Calculated properties

Task: estimate the RPA+ on HSE06's orbitals result for silicon-vacancy-assisted migration of silicon-site antimony in SiC (silicon carbide) (3C, q = +1, unpaired electrons: 2) (remark: The program warned of lost_moment; this method missed its lab check).
Answer: migration barrier (in all three dimensions) 6.39 eV

Q: What does r²SCAN give for hydrogen interstitial migration in GaSb (gallium antimonide) (q = +1)?
A: The migration barrier (in all three dimensions) is 0.55 eV.

Q: What does HSE06 give for ruthenium interstitial migration in In2O3 (indium(III) oxide) (Ia-3) (bixbyite, q = +4, unpaired electrons: 2) (remark: The lowest form's or the saddle's largest moves, in the smaller cell and then in HSE06, add up to over 0.8 Å, so HSE06's value is less sure)?
A: The migration barrier (in all three dimensions) is 1.58 eV.

Task: estimate the RPA+ on HSE06's orbitals result for cobalt interstitial migration in WSe2 (tungsten diselenide) (bulk 2H, q = 0, unpaired electrons: 1) (remark: At the lowest form or the saddle a carrier is only weakly bound, and spreads over much of the supercell; this method missed its lab check).
Answer: migration barrier (within the (0 0 1) plane) 1.04 eV

Task: estimate the RPA+ on HSE06's orbitals result for boron interstitial migration in ordered Hf0.5Zr0.5O2 (ordered ferroelectric, q = +3) (remark: this method missed its lab check).
Answer: migration barrier (along [1 0 0]) 0.80 eV

Q: What does RPA+ on r2SCAN's orbitals give for yttrium-vacancy-assisted migration of yttrium-site germanium in Y2O3 (yttria) (bixbyite, q = -2) (remark: this method missed its lab check)?
A: The migration barrier (in all three dimensions) is 2.54 eV.

Task: estimate the HSE06 result for hafnium interstitial migration in LiTaO3 (lithium tantalate) (R3c) (rhombohedral, q = +4).
Answer: migration barrier (within the (0 0 1) plane) 4.49 eV

Q: What does RPA+ on HSE06's orbitals give for Hf migration by the vacancy mechanism in Ga2O3 (β-phase, on Ga's site, paired with a vacancy of Ga, charge -2) (remark: r2SCAN's barrier changed by -0.35 eV from the smaller supercell to the larger, so it may not be converged in the cell's size; r2SCAN's value in the smaller cell, where this and the later corrections are taken, differs from the larger cell's by 0.35 eV; this method missed its lab check)?
A: The migration barrier (along [0 1 0]) is 2.56 eV.

Task: estimate the HSE06 result for platinum interstitial migration in Ge (germanium) (q = 0).
Answer: migration barrier (in all three dimensions) 0.44 eV

Q: What does HSE06 give for oxygen-vacancy-assisted migration of oxygen-site nitrogen in Y3Al5O12 (YAG) (Ia-3d) (garnet, q = +1)?
A: The migration barrier (in all three dimensions) is 1.33 eV and the top of the highest hop in which the guest moves is 0.99 eV.

Q: What does r²SCAN give for yttrium-vacancy-assisted migration of yttrium-site boron in YOF (yttrium oxyfluoride) (R-3m) (rhombohedral, q = -3) (remark: The lowest form's or the saddle's largest moves, in the smaller cell and then in HSE06, add up to over 0.8 Å, so HSE06's value is less sure)?
A: The migration barrier (within the (0 0 1) plane) is 2.90 eV and the upper bound on the migration barrier (in all three dimensions) is 3.89 eV.

Task: estimate the HSE06 result for hydrogen interstitial migration in CdTe (cadmium telluride) (q = +1).
Answer: migration barrier (in all three dimensions) 0.63 eV

Q: What does CCSD(T) embedded in RPA+ give for S migration by the vacancy mechanism in HfSiO4 (zircon-type, on O's site, paired with a vacancy of O, charge 0) (remark: At the highest saddle the closed shell isn't the lowest electronic state; this method missed its lab check)?
A: The migration barrier (in all three dimensions) is 4.31 eV.

Task: estimate the r²SCAN result for sulfur interstitial migration in LaAlO3 (LAO) (R-3c) (rhombohedral, q = +2).
Answer: migration barrier (along [1 2 -1]) 1.75 eV and upper bound on the migration barrier (in all three dimensions) 1.79 eV

Q: What does r²SCAN give for Mo migration by the vacancy mechanism in TaN (P-6m2) (WC-type, on Ta's site, paired with a vacancy of Ta)?
A: The migration barrier (within the (0 0 1) plane) is 3.80 eV, the top of the highest hop in which the guest moves is 3.80 eV and the upper bound on the migration barrier (in all three dimensions) is 3.91 eV.

Task: estimate the HSE06 result for oxygen interstitial migration in ZnS (zinc sulphide) (zinc-blende, q = 0) (remark: this method missed its lab check).
Answer: migration barrier (in all three dimensions) 1.69 eV

Q: What does r2SCAN on a learned potential's paths give for magnesium vacancy (V_Mg) diffusion in Sr2MgS3 (Pnma) (ion charge: 2, path: the easiest)?
A: The migration barrier is 1.84 eV.

Q: What does CCSD(T) embedded in RPA+ give for N migration by the vacancy mechanism in La2O3 (hexagonal, on O's site, paired with a vacancy of O, charge +1) (remark: this method missed its lab check)?
A: The migration barrier (within the (0 0 1) plane) is 0.82 eV.

Task: estimate the r²SCAN result for oxygen-vacancy-assisted migration of oxygen-site sulfur in GeO2 (germania) (P3_121) (α-quartz, q = 0) (remark: The program warned of excitonic_instability at the lowest form or on the highest hop, so an electronic state may not be the lowest; At the highest saddle the closed shell isn't the lowest electronic state).
Answer: migration barrier (along [0 0 1]) 3.33 eV and upper bound on the migration barrier (in all three dimensions) 3.75 eV

Task: estimate the RPA+ on r2SCAN's orbitals result for germanium interstitial migration in AlN (aluminum nitride) (q = 0) (remark: this method missed its lab check).
Answer: migration barrier (within the (0 0 1) plane) 1.14 eV

Q: What does RPA+ on r2SCAN's orbitals give for silicon interstitial migration in ZrO2 (zirconium dioxide) (monoclinic, q = +4) (remark: this method missed its lab check)?
A: The migration barrier (within the (1 0 0) plane) is 2.38 eV.

Q: What does r²SCAN give for cobalt interstitial migration in BeO (beryllium oxide) (P6_3mc) (wurtzite, q = +1, unpaired electrons: 2)?
A: The migration barrier (within the (0 0 1) plane) is 0.98 eV and the upper bound on the migration barrier (in all three dimensions) is 1.40 eV.

Q: What does r²SCAN give for zirconium-vacancy-assisted migration of zirconium-site germanium in ZrN (zirconium nitride) (Fm-3m) (rock-salt)?
A: The migration barrier (in all three dimensions) is 2.89 eV and the top of the highest hop in which the guest moves is 0.80 eV.

Q: What does RPA+ on HSE06's orbitals give for sulfur interstitial migration in ZnO (zinc oxide) (q = +2) (remark: In earlier runs, with structures that HSE06 relaxed itself, its barrier was 1.14 eV, so r2SCAN's may not suit this or the later methods; this method missed its lab check)?
A: The migration barrier (within the (0 0 1) plane) is 1.00 eV.